Calculated properties

- LaGa6Al intermetallic (space group P4/mmm, no. 123), Ga-site Sn (Sn_Ga) (next to 2 Al and 3 Ga), 1 in 24: hybrid DFT (HSE06) density of states within about 0.4 eV of the Fermi energy 0.285 states/eV per atom
- TiB (space group Pnma), O substituting for B, 1 in 16: HSE12s density of states within about 0.4 eV of the Fermi energy 0.353 states/eV per atom
- Ti5Pd intermetallic (space group Cmmm, no. 65), Ti-site Ta (Ta_Ti) (site 2 of 3), 1 in 20: SOGGA density of states within about 0.4 eV of the Fermi energy 1.471 states/eV per atom
- zirconium titanium telluride (ZrTi2Te6) (space group P-31m, no. 162): r2SCAN-L density of states within about 0.4 eV of the Fermi energy 0.464 states/eV per atom
- magnesium aluminum oxide (Mg6AlO8) (space group Fm-3m, no. 225), neutral missing O atom (v_O) (6-fold site), 60-atom cell: DFT (r2SCAN) density of states within about 0.4 eV of the Fermi energy 0.509 states/eV per atom
- barium lanthanum ruthenium germanide (BaLaRu2Ge2) (space group P4mm, no. 99), Ru-site Ni (Ni_Ru), 1 in 8: DFT (PBEsol) density of states within about 0.4 eV of the Fermi energy 0.677 states/eV per atom
- ordered Sr4.5Ca0.5Si3 (space group C2/m, no. 12): HSEsol density of states within about 0.4 eV of the Fermi energy 0.382 states/eV per atom
- calcium nickel arsenide (Ca2Ni3As4) (space group P4mm, no. 99): hybrid DFT (HSE06) density of states within about 0.4 eV of the Fermi energy 0.376 states/eV per atom
- YCu11Zn intermetallic (space group P-1, no. 2), neutral missing Cu atom (v_Cu) (next to 10 Cu), 26-atom cell: r2SCAN+SOC density of states within about 0.4 eV of the Fermi energy 0.358 states/eV per atom
- ordered LaGa0.8Al0.2 (space group P4/mmm, no. 123): DFT (r2SCAN) density of states within about 0.4 eV of the Fermi energy 0.549 states/eV per atom
- 4H-silver, substitutional Ru impurity (Ru_Ag) (site 1 of 2), 1 in 36: DFT (PBEsol) density of states within about 0.4 eV of the Fermi energy 0.359 states/eV per atom, spin polarization P close to the Fermi level -5.16 %
- strontium nickel gold boride (SrNi10Au2B6) (space group P1, no. 1), close pair: hybrid DFT (HSE06) density of states within about 0.4 eV of the Fermi energy 0.298 states/eV per atom